* hydroxylated α-cristobalite SiO₂(101) (single silanols, 4.9 OH/nm²), band of the antisymmetric Si-O stretch of O bonded to two Si (one mode per cell) at the reacting site before the step O-SiMe3* + SiH2Cl2 → O-SiH2Cl* + SiMe3Cl (earlier: SiMe3(NMe2) binds at O-H and loses NMe2 as HNMe2), 1.6 nm² cell: GGA-PBEsol (remark: such values missed their lab check in r2SCAN+rVV10) harmonic vibrational wavenumber ν̃ 1055 cm^-1